Calculated properties

Crystal & Space group & Case & Functional & Remark & Result \\
\hline
K2Sb4O11 & C2/m & - & r2SCAN & - & net magnetic moment 0.0 μB per atom \\
zeta-Ti4N3 & - & - & OFR2 & - & net magnetic moment 0.0 μB per atom \\
FeZnLuO4 & No. 160 & ion: Li, by: interstitial, directions: 1 & HSE06 (on a learned potential's structures, which DFT didn't relax again where its forces were small, with any size correction from that potential's own relaxations, and in HSE06's lattice) & - & migration barrier for interstitial Li along the easiest path, by HSE06 0.299 eV \\
ZnCu2SiTe4 & No. 82 & - & r2SCAN & - & net magnetic moment 0.0 μB per atom \\
Hf14ZrMoO32 & P1 & - & r2SCAN & the magnetic order is undecided & net magnetic moment 0.0 μB per atom \\
ordered AgGaTe0.5Se1.5 & No. 5 & neutral V(Ga) center & r2SCAN+rVV10 & - & change of the net moment by a vacancy 0.00 μB \\
Na2K2OBr2 & No. 139 & - & evGW0 & - & calculated band gap 4.5 eV \\
Ca16ScSn14O48N & No. 2 & no spin & r2SCANh & - & density 5.24 g/cm³ \\
GaSc2As & No. 63 & - & r2SCAN+rVV10 & - & density 4.83 g/cm³; energy above competing phases 9 meV/atom; cohesive energy 4.77 eV/atom; states at Fermi level 0.43 per eV per atom \\
Co2LaGeN & No. 63 & - & r2SCAN & - & density 7.69 g/cm³; energy above competing phases 57 meV/atom; cohesive energy 5.03 eV/atom; states at Fermi level 0.50 per eV per atom \\
AlMg14CuO16 & No. 47 & - & r2SCANh & - & net magnetic moment 0.0 μB per atom \\
Pt2KS3 & No. 164 & - & HSE06 & - & calculated band gap 2.2 eV \\
Ru3Ta & No. 221 & - & PBEsol & - & bulk modulus 306 GPa \\
Sn4MnSe5 & No. 79 & - & r2SCAN & - & flatness of the equilibrium shape 1; mean surface energy of the equilibrium shape 0.19 J/m² \\
Pd7CdAs2 & I4/mmm & - & r2SCAN & - & shear modulus 40 GPa; Young's modulus 109 GPa \\
Ti5Sn4 & P63/mcm & - & r2SCAN & the magnetic order is undecided & largest atomic moment 0.50 μB; magnetisation 0.06 T; size of the spin polarisation at Fermi level 15 %; lead of parallel spins over the best other order 0.0 meV per magnetic atom \\